LDA run on SnSi₅C₆ in P3m1, no. 156 finished: electron effective mass = 0.41 m₀
LAK run on SbB₅N₆ in Cm, no. 8, on the lattice of AlB5N6 finished: electron effective mass = 1.09 m₀
r²SCAN run on Pb₃HfZrTiO₉ in P3m1, no. 156, +2% biaxial strain in the (0001) plane, other dimensions held (remark: doubtful) finished: electron effective mass = 0.93 m₀
rSCAN run on ZnAl2O4 spinel in Fd-3m, -1.2% biaxial strain in the (001) plane finished: electron effective mass = 0.37 m₀